crystal & symmetry & system & theory & remark & result \\
\hline
Ta4ReWMnCu & Pmm2 & - & HSE06 & - & volume 16 Å^3/atom \\
AgCuPS4 & I-4 & +1.5% biaxial strain in the (001) plane & MACE-MPA-0 (machine-learned potential) & - & energy difference ΔE with respect to the unstrained lattice 0.441 meV per atom; average in-plane stress (tensile positive) 0.191 GPa \\
Ca3ZnO & Pm-3m & (110)-plane biaxial strain: -2% & BEEF-vdW & - & volume 22 Å^3/atom \\
LaAu & R-3m & - & PBEsol & - & polycrystalline longitudinal elastic wave velocity vl 2.825 km s⁻¹; isotropic aggregate VS 0.999 km s⁻¹; ΘD (elastic) 110.6 K \\
Sc2C & P-3m1 & - & rMS-RPBEl & - & ΔEf -0.5 eV per atom \\
ordered Y2Hf0.5Zr1.5O7 & R-3m & - & SevenNet-0+D3(BJ) (machine-learned potential) & - & ΔEf -3.5 eV per atom \\
TlYbO2 & R-3m & - & MACE-MPA-0 (machine-learned potential) & doubtful: it relaxed to a cell whose proportions differ from the given one's by over 8%; without LO-TO splitting & highest-frequency Γ mode without LO–TO splitting 356 cm^-1 \\
Hf3Mn2Ag & P4/mmm & - & LDA & - & computed bandgap energy 0.0 eV \\